With PBEsol, we obtain for a neutral N antisite on the C site (N_C) (site 1 of 2) in Hf₄C₃N (space group R3̄m) (periodic cell with 32 atoms) an electronic density of states near the Fermi level (within about 0.4 eV) of 0.181 states/eV per atom.